DFT results

1. GdB₄ in P4/mbm, tetragonal, 155Gd nuclear gamma resonance (NGR) spectrum: r²SCAN isomer shift δ at the Gd site referred to a source embedded in SmPd₃ 0.65 mm/s, Gd quadrupole coupling constant -2.15 mm/s, EFG tensor eigenvalue V_zz for Gd -4.89 ×10²¹ V/m², electric field gradient asymmetry η at the gadolinium nucleus 0.94
2. Gd3ScO in Pm-3m, 155Gd Mössbauer spectrum: r²SCAN isomer shift δ at the Gd site referred to a source embedded in SmPd₃ 0.21 mm/s
3. FrGdGeS4 in P212121, 155Gd Mössbauer spectrum: r2SCAN+rVV10 isomer shift δ at the Gd site referred to a source embedded in SmPd₃ 0.56 mm/s, Gd quadrupole coupling constant -3.37 mm/s, EFG tensor eigenvalue V_zz for Gd -7.66 ×10²¹ V/m², electric field gradient asymmetry η at the gadolinium nucleus 0.62
4. GdIr2B2 in Fddd, 155Gd Mössbauer spectrum: r²SCAN isomer shift δ at the Gd site referred to a source embedded in SmPd₃ 0.50 mm/s, Gd quadrupole coupling constant 7.70 mm/s, EFG tensor eigenvalue V_zz for Gd 17.5 ×10²¹ V/m², electric field gradient asymmetry η at the gadolinium nucleus 0.08
5. Gd3Mg3HgGa2 in P-62m, 155Gd Mössbauer spectrum: r²SCAN isomer shift δ at the Gd site referred to a source embedded in SmPd₃ 0.40 mm/s, electric field gradient asymmetry η at the gadolinium nucleus 0.88
6. GdPt₃ in Pm3̄m, cubic, 155Gd nuclear gamma resonance (NGR) spectrum: r²SCAN isomer shift δ at the Gd site referred to a source embedded in SmPd₃ 0.14 mm/s, Gd quadrupole coupling constant 0.00 mm/s
7. GdScO₃ in R3̄c, rhombohedral, 155Gd nuclear gamma resonance (NGR) spectrum: r²SCAN isomer shift δ at the Gd site referred to a source embedded in SmPd₃ 0.59 mm/s, Gd quadrupole coupling constant 13.93 mm/s, EFG tensor eigenvalue V_zz for Gd 31.7 ×10²¹ V/m², electric field gradient asymmetry η at the gadolinium nucleus 0.00
8. Gd₂NF₃ in Ibam, orthorhombic, 155Gd nuclear gamma resonance (NGR) spectrum: r²SCAN isomer shift δ at the Gd site referred to a source embedded in SmPd₃ 0.52 mm/s, Gd quadrupole coupling constant -8.46 mm/s, EFG tensor eigenvalue V_zz for Gd -19.2 ×10²¹ V/m², electric field gradient asymmetry η at the gadolinium nucleus 0.16
9. GdCuAl in P6̄2m, hexagonal, 155Gd nuclear gamma resonance (NGR) spectrum: r²SCAN isomer shift δ at the Gd site referred to a source embedded in SmPd₃ 0.31 mm/s, Gd quadrupole coupling constant 1.66 mm/s, EFG tensor eigenvalue V_zz for Gd 3.76 ×10²¹ V/m², electric field gradient asymmetry η at the gadolinium nucleus 0.56
10. GdCrBr₆ in C2, monoclinic, 155Gd nuclear gamma resonance (NGR) spectrum: r2SCAN+rVV10 isomer shift δ at the Gd site referred to a source embedded in SmPd₃ 0.51 mm/s, Gd quadrupole coupling constant 2.46 mm/s, EFG tensor eigenvalue V_zz for Gd 5.59 ×10²¹ V/m², electric field gradient asymmetry η at the gadolinium nucleus 0.34
11. CsGdP₄O₁₂ in P2₁/c, monoclinic, 155Gd nuclear gamma resonance (NGR) spectrum: r²SCAN isomer shift δ at the Gd site referred to a source embedded in SmPd₃ 0.62 mm/s, Gd quadrupole coupling constant 5.22 mm/s, EFG tensor eigenvalue V_zz for Gd 11.9 ×10²¹ V/m², electric field gradient asymmetry η at the gadolinium nucleus 0.76
12. GdMnSi in P4/nmm, tetragonal, 155Gd nuclear gamma resonance (NGR) spectrum: r²SCAN isomer shift δ at the Gd site referred to a source embedded in SmPd₃ 0.43 mm/s, Gd quadrupole coupling constant -1.27 mm/s, EFG tensor eigenvalue V_zz for Gd -2.88 ×10²¹ V/m², electric field gradient asymmetry η at the gadolinium nucleus 0.41
13. Na₅Gd₄Si₄O₁₆F in I4̄, tetragonal, 155Gd nuclear gamma resonance (NGR) spectrum: r²SCAN isomer shift δ at the Gd site referred to a source embedded in SmPd₃ 0.56 mm/s, Gd quadrupole coupling constant -5.57 mm/s, EFG tensor eigenvalue V_zz for Gd -12.7 ×10²¹ V/m², electric field gradient asymmetry η at the gadolinium nucleus 0.47
14. Rb2GdF6 in P-62m, 155Gd Mössbauer spectrum: r²SCAN isomer shift δ at the Gd site referred to a source embedded in SmPd₃ 0.62 mm/s, Gd quadrupole coupling constant -1.46 mm/s, EFG tensor eigenvalue V_zz for Gd -3.31 ×10²¹ V/m², electric field gradient asymmetry η at the gadolinium nucleus 0.00
15. Gd₄Ru₆O₁₉ in I23, cubic, 155Gd nuclear gamma resonance (NGR) spectrum: r²SCAN isomer shift δ at the Gd site referred to a source embedded in SmPd₃ 0.66 mm/s, Gd quadrupole coupling constant 0.98 mm/s, EFG tensor eigenvalue V_zz for Gd 2.22 ×10²¹ V/m², electric field gradient asymmetry η at the gadolinium nucleus 0.00
16. filled skutterudite GdFe₄P₁₂, 155Gd nuclear gamma resonance (NGR) spectrum: r²SCAN isomer shift δ at the Gd site referred to a source embedded in SmPd₃ 0.67 mm/s, Gd quadrupole coupling constant 0.00 mm/s